DFT results

Q: What does MACE-MPA-0+D3(BJ) (machine-learned potential) give for rhombohedral ordered GaAs₀.₂₅Sb₀.₇₅ in R3m (+4.5% equibiaxial strain in (0001), other strain components zero)?
A: The E_strain is 41.66 meV/atom and the mean in-plane stress σ∥ (positive = tensile) is 4.948 GPa.

Q: What does rev-vdW-DF2 give for trigonal ScGe₂SbTe₅ in P3m1 (uniaxially strained by +2.4% along [112̄0])?
A: The E_strain is 3.045 meV/atom and the uniaxial stress σ (positive in tension) is 1.410 GPa.